DFT results

formula	space group	system	method	result
MnMoN	Pmn2₁, #31	-	r2SCAN	shear modulus of elasticity 114 GPa; elastic modulus (E) 287 GPa
Ca₂O₈V₃	C2/m, #12	-	r2SCAN+U	shear modulus of elasticity 58 GPa; elastic modulus (E) 151 GPa
Cl₅Mn₂NSr₂	P4̄2₁m, #113	-	r2SCAN+U+rVV10	shear modulus of elasticity 17 GPa; elastic modulus (E) 44 GPa
LaLuMgAl	F-43m	-	r2SCAN	shear modulus of elasticity 35 GPa; elastic modulus (E) 86 GPa
B₂Be₁₅C₆Si	Pmmn, #59	-	r2SCAN	shear modulus of elasticity 222 GPa; elastic modulus (E) 482 GPa
B₂FeMo₂	P6̄m2, #187	-	r2SCAN	shear modulus of elasticity 125 GPa; elastic modulus (E) 316 GPa
GeMnO₄	P4₂/m, #84	-	r2SCAN	shear modulus of elasticity 138 GPa; elastic modulus (E) 351 GPa
BaGe₃La	I4̄2d, #122	-	r2SCAN	shear modulus of elasticity 26 GPa; elastic modulus (E) 67 GPa
Sr2Ca2Cu2Fe2O9	P4/mmm	-	r2SCAN+U	shear modulus of elasticity 62 GPa; elastic modulus (E) 162 GPa
Co₃O₆Ta	R3, #146	-	r2SCAN+U	shear modulus of elasticity 70 GPa; elastic modulus (E) 185 GPa
MnAl2	C2/c	-	r2SCAN	shear modulus of elasticity 67 GPa; elastic modulus (E) 163 GPa
As₂CaGe₂	R3̄m, #166	-	r2SCAN	shear modulus of elasticity 43 GPa; elastic modulus (E) 101 GPa
NaSrCd2GeBi	P-3m1	-	r2SCAN+rVV10	shear modulus of elasticity 27 GPa; elastic modulus (E) 67 GPa
Co₄SbTe₃	P6₃/mmc, #194	spin-unpolarized	r2SCAN	shear modulus of elasticity 62.1 GPa; elastic modulus (E) 160 GPa
AlN₉V₈	P6₃/mmc, #194	-	r2SCAN	shear modulus of elasticity 278.1 GPa; elastic modulus (E) 658 GPa
InN₅Y₄	C2/m, #12	-	r2SCAN	shear modulus of elasticity 109 GPa; elastic modulus (E) 268 GPa
CoPd₁₁Si₆	Amm2, #38	-	r2SCAN	shear modulus of elasticity 49 GPa; elastic modulus (E) 136 GPa
MgZn7Se8	F-43m	-	r2SCAN	shear modulus of elasticity 28 GPa; elastic modulus (E) 72 GPa
tetragonal spinel CoO₄V₂	-	-	r2SCAN+U	shear modulus of elasticity 67 GPa; elastic modulus (E) 181 GPa
B₄C₃Ti₃W₂	P6̄m2, #187	-	r2SCAN	shear modulus of elasticity 224 GPa; elastic modulus (E) 537 GPa
Pd4H3	Pm-3m	-	r2SCAN	shear modulus of elasticity 46 GPa; elastic modulus (E) 127 GPa
Bi₂O₆TiZn	P1, #1	-	r2SCAN+D4	shear modulus of elasticity 31 GPa; elastic modulus (E) 75 GPa
N₃PZn₂	Imm2, #44	-	r2SCAN	shear modulus of elasticity 101 GPa; elastic modulus (E) 258 GPa
FeGaMg₂Mo₂O₈	Imm2, #44	-	r2SCAN+U	shear modulus of elasticity 75 GPa; elastic modulus (E) 197 GPa
Co₄Ni₃Pd	P4/mmm, #123	-	r2SCAN	shear modulus of elasticity 71 GPa; elastic modulus (E) 191 GPa
LiAl(CO₃)₂·10H₂O	P1̄, #2	-	r2SCAN+rVV10	shear modulus of elasticity 14 GPa; elastic modulus (E) 35 GPa
NbMn3Os2	C2/m	-	r2SCAN	shear modulus of elasticity 69 GPa; elastic modulus (E) 183 GPa
Nb₃S₄	C2/m, #12	-	r2SCAN+rVV10	shear modulus of elasticity 67 GPa; elastic modulus (E) 168 GPa
Fe₃Mn₄S₇	Pmmn, #59	-	r2SCAN	shear modulus of elasticity 15 GPa; elastic modulus (E) 37 GPa
Hf₃P₄	I4̄3d, #220	-	r2SCAN	shear modulus of elasticity 81 GPa; elastic modulus (E) 204 GPa
Ta2Mn3Fe	P63/mmc	-	r2SCAN	shear modulus of elasticity 113 GPa; elastic modulus (E) 277 GPa
Nb6WBi	Pm-3	-	r2SCAN	shear modulus of elasticity 79 GPa